Computed values

Task: estimate the rVV10 result for monoclinic Ti2Mo2HfS5Se5 (Cm, no. 8) (remark: doubtful: the cell and its end members may not have kept one structure).
Answer: enthalpy of mixing ΔH_mix from the Cm end members Hf3Ti2S5Se5 and Mo3Ti2S5Se5 57.16 meV/atom